Calculated properties

crystal; symmetry; system; theory; result
Al2Si5C5N2; R3m; temperature: 300, grain: 20; r²SCAN+rVV10; r2SCAN BTE lattice thermal conductivity along c at room temperature 179.20 W/(m·K)
Pb8BaK3Rb3O12; R3; temperature: 300; Boltzmann equation in PET-MAD, on a structure that the potential relaxed and DFT didn't; "proportion of lattice thermal conductivity due to interband phonon tunnelling at room temperature (Boltzmann transport, machine-learned interatomic potential) 34.63 %; relative weight of the four-phonon channel in the scattering of phonons that carry heat, from MLIP-based Boltzmann transport at room temperature 7.2 %; phonon mean-free-path at a normalised accumulated thermal conductivity of 0.5 at room temperature (Peierls–Boltzmann equation, ML interatomic potential) 24.6 nm; lattice thermal conductivity along the a axis at room temperature from the Boltzmann transport equation with a machine learning interatomic potential 0.67 W/(m·K); κ_lat along the b axis at room temperature from the phonon Boltzmann equation with a machine-learned potential 0.67 W/(m·K); c-axis lattice thermal conductivity at room temperature from the Boltzmann transport equation with a machine-learned potential 0.64 W/(m·K)"
Zn2Pt2Ir2WTi; P-4m2; (113)-oriented surface; r2SCAN meta-GGA; vacuum work function 4.6 eV
PbCs2Ge; I41cd; -; r2SCAN meta-GGA; "G 6 GPa; Young's modulus E 16 GPa"